Simulation summary

Calculations on an oxygen monovacancy in Ca<sub>2</sub>(Se<sub>2</sub>O<sub>5</sub>)(SeO<sub>3</sub>) [P-1] (2i position, fractional coordinates 0.25, 0.07, 0.96) with HSE06 (remark: further charges may be stable) yield a transition level above valence band (+2/+1) of 1.33 eV, a transition level below conduction band (+2/+1) of 3.59 eV, a transition level above valence band (+1/0) of 2.09 eV and a transition level below conduction band (+1/0) of 2.83 eV. Calculations on an arsenic self-interstitial in chernovite (yttrium orthoarsenate) with HSE06 yield a transition level above valence band (0/-1) of 4.81 eV, a transition level below conduction band (0/-1) of 1.30 eV, a transition level above valence band (-1/-3) of 5.24 eV and a transition level below conduction band (-1/-3) of 0.87 eV.